When BePbF4 [Pnma, #62] (under an applied pressure of 0.5 GPa) is calculated with LDA, the me* is 0.78 m_0.
When AuCu3-type ScIn3 (-1% (111) biaxial strain) is calculated with PBE (remark: doubtful), the mean density of states in a window of roughly ±0.2 eV centred on EF is 0.516 states/eV per atom and the Fermi-surface average of vF is 5.678 10⁵ m/s.